We ran r²SCAN on Co5TiSc2B2 [P4/mbm, no. 127] and found that its saturation magnetisation μ_0M_s is 0.024 T and its spin polarization P at the Fermi energy is -1 %.

When Cs2Se [Fdd2] is calculated with r2SCAN+rVV10 shifted to the HSE06 gap, the direct absorption onset at α = 1 μm⁻¹ is 3.10 eV, the calculated E_onset − Eg is 0.29 eV, the direct absorption onset at α = 10 μm⁻¹ is 3.66 eV, the α at 589 nm (direct transitions only) is 0.00 per μm and the η_max of an ideal 0.5 μm thick solar cell (direct transitions only) is 3.1 %.

We ran r2SCAN+rVV10 shifted to the HSE06 gap on Ag3LaSe3 [R-3, no. 148] and found that its long-wavelength refractive index is 2.78, its ε_inf is 7.71, its n at 589 nm is 3.18, its long-wavelength birefringence is 0.069, its Δn(589 nm) is 0.282 and its direct absorption onset at α = 1 μm⁻¹ is 1.90 eV.

We ran r²SCAN on Zr3Sc [Pmm2, no. 25] and found that its avg. Bader vol. (Sc) is 14.2 Å^3 and its avg. Bader vol. (Zr) is 26.8 Å^3.

When La4SiAs2 [I-42d, no. 122] is calculated with r2SCAN+rVV10, the ⟨q_Bader⟩(La) is 1.36 e, the ⟨q_Bader⟩(Si) is -1.90 e and the ⟨q_Bader⟩(As) is -1.76 e.

When Mn5Ge3B [P63/mcm] is calculated with r²SCAN, the V/N is 12.4 Å3/atom.

We ran r²SCAN on CoCrS3 [P21/m] and found that its elastic constant C44 is 54.5 GPa, its elastic constant C55 is 36.0 GPa, its elastic constant C66 is 55.5 GPa, its elastic constant C15 is 5.8 GPa, its elastic constant C25 is 9.7 GPa and its elastic constant C35 is 24.7 GPa.

When Al2Ba3Si2 [Immm, no. 71] is calculated with r²SCAN, the Vzz at the Al nucleus is 1.11 ×10²¹ V/m², the ηQ(Al) is 0.84, the magnitude of e²qQ/h at the Al site is 3.93 MHz, the highest-frequency Al NQR line is 1.07 MHz, the Vzz at the Si nucleus is 0.64 ×10²¹ V/m² and the ηQ(Si) is 0.27.